Calculated properties

We ran r2SCAN+rVV10 on the ligand transfer F* + SiCl4 → Cl* + SiFCl3, which hands Cl to a top Ga atom (originally bonded to 5 F) on GaF3(01-12) at its fivefold site (2.01 nm² cell) (remark: not checked against measurements) and found that its energy of the most strongly bound state found relative to the separated reactants is -1.77 eV and its ΔE_r from the lowest-energy bound state found to the separated products is 1.01 eV.